Within RPBE + defect scattering theory, a Si-on-Mo antisite in molybdenum disilicide (#139) (remark: not checked against measurements; only the initial slope, as a whole at.% may add far less; may not be converged with the cell's size) is found to have a direction-averaged residual resistivity per atomic percent in the dilute limit of 276 μΩ cm per at.%.
An O interstitial in rhodium silicide (#62) was studied in r2SCAN + defect scattering theory (remark: not checked against measurements; only the initial slope, as a whole at.% may add far less), where its direction-averaged residual resistivity per atomic percent in the dilute limit equals 156 μΩ cm per at.%, its a-axis residual resistivity per atomic percent in the dilute limit equals 310 μΩ cm per at.%, its specific residual resistivity along the b axis (dilute limit) equals 37.4 μΩ cm per at.% and its Δρ_0,c per at.% in the dilute limit equals 120 μΩ cm per at.%.
An Ir substitutional in aluminum (#225) was studied in LAK + defect scattering theory, where its residual resistivity per atomic percent in the dilute limit equals 5.03 μΩ cm per at.%.
Rh on Ni's site in NiAl (Pm-3m) was studied in r2SCAN + defect scattering theory (remark: not checked against measurements), where its residual resistivity per atomic percent in the dilute limit equals 2.34 μΩ cm per at.%.